Calculated properties

| Crystal | Space group | Case | Theory | Remark | Result | measured |
|---|---|---|---|---|---|---|
| delafossite AgLuO$_2$ | - | +1.5% strain along [11$\bar{2}$0], no Poisson relaxation | DFT-PBEsol | without LO-TO splitting | highest Γ-point phonon frequency 610 1/cm | - |
| cristobalite-type BO$_4$P | I$\bar{4}$, No. 82 | - | HSE06@PBE | - | calculated band gap 9.42 eV | - |
| anosovite-type N$_5$Ta$_3$ | - | (001) biaxial strain, ε = -3.6% | TPSS | - | calculated band gap 1.05 eV | - |
| Y3FeIr5 | R-3 | - | DFT-PBE | - | magnetization M 0.00 Bohr magnetons per atom | - |
| R8 Si | R-3 | - | EDIP (force field) | doubtful: it relaxed to a cell whose proportions differ from the given one's by over 8% | polycrystalline transverse sound velocity 2.215 km/s; Θ$_D$ (elastic) 283.8 K | Si (Fd-3m): transverse speed of sound 5.4 km/s; Si (diamond-type, Fd-3m): Debye temperature 636 K (calorimetric) |
| CuLaS$_2$ | P2$_1$/c, No. 14 | at a pressure of 8 GPa | DFT-PBEsol | - | calculated band gap 1.06 eV | - |
| ordered Zn$_{0.5}$Cd$_{0.5}$Te | P$\bar{4}$m2, No. 115 | at a pressure of 1.5 GPa | DFT-r2SCAN | - | volumetric change -3.079 % | - |
| sinoite (N$_2$OSi$_2$) | - | under uniaxial strain of +1% in the [100] direction | DFT-PBE | - | maximum distance from Si to its first-shell neighbors 1.743 Å; ⟨ε$_⊥$⟩ -0.227 % | - |
| C$_4$Hf$_3$Ta | Pm$\bar{3}$m, No. 221 | - | DFT-PBEsol | - | Poisson's ratio (Voigt–Reuss–Hill average) 0.202; v$_L$ (polycrystal) 6.444 km/s; polycrystalline transverse sound velocity 3.939 km/s; Θ$_D$ (elastic) 568.3 K | - |
| Li$_3$PS$_4$ | I$\bar{4}$2m, No. 121 | - | RPBE+D3 | - | hole conductivity effective mass (directional harmonic mean) 1.303 m₀ | - |
| Ti2PbSnO6 | R-3 | - | SevenNet-l3i5 (machine-learned potential) | - | wavenumber of the lowest-lying optical phonon at the Brillouin zone centre (negative if imaginary) -48.98 1/cm | - |
| PdTe2 | P-3m1 | -1% biaxial strain in the (0001) plane | MACE-MPA-0 (machine-learned potential) | - | wavenumber of the lowest-lying optical phonon at the Brillouin zone centre (negative if imaginary) 67.93 1/cm | - |